{"formula": "Mo3ReS4Se4", "sg": "Pmm2", "case": "neutral H interstitial, 24-atom cell", "xc": "HSE06+D3(BJ)", "electronic DOS in a window of about ±0.4 eV centered on the Fermi energy [states/eV per atom]": 0.311}
{"formula": "TiMoTe4", "sg": "#164", "case": "As at the Te position (site 1 of 4), substituted fraction x = 1/24", "xc": "HSE06", "electronic DOS in a window of about ±0.4 eV centered on the Fermi energy [states/eV per atom]": 0.185}
{"formula": "Ta2W2Ru", "sg": "#139", "case": "neutral Ru on the Ta site, 25-atom simulation cell, with respect to the elemental phases", "xc": "SevenNet-l3i5 (machine-learned potential)", "defect formation enthalpy ΔHf [eV]": -0.14}
{"formula": "NiTa2O6", "sg": "#136", "case": "Ca at the Ta position, substituted fraction x = 1/8", "xc": "r2SCAN", "lattice parameter a [Å]": 4.712, "length of lattice vector c [Å]": 9.120, "average of the 6 shortest interatomic distances from the doping site [Å]": 2.234, "relative change in volume per atom [%]": -0.296}
{"formula": "Zr2PtPdCu2In2", "sg": "#115", "case": "neutral Zr on the Pt site, 32-atom simulation cell, with respect to the elemental phases", "xc": "r2SCAN", "defect formation enthalpy ΔHf [eV]": 3.45}
{"formula": "TiClI2", "sg": "#40", "case": "Hf at the Ti position, substituted fraction x = 1/8", "xc": "r²SCAN+rVV10", "remark": "doubtful: the cells may differ in a second way, such as a distortion that only some of them made, so their differences needn't come from the stated change", "lattice parameter a [Å]": 6.355, "unit-cell parameter b [Å]": 7.060, "length of lattice vector c [Å]": 12.00, "relative change in volume per atom [%]": 1.065}
{"formula": "alpha-As2Te3", "sg": "C2/m", "xc": "HSE06+D3(BJ)", "theoretical largest energy gap near the Fermi level [eV]": 0.816, "theoretical gap between the highest occupied and lowest unoccupied levels [eV]": 0.816, "lab value": "band gap 1.0 eV (298 K)"}
{"formula": "ZrMnZn3Cu", "sg": "R3m", "xc": "HSEsol", "theoretical band gap Eg [eV]": 0.00}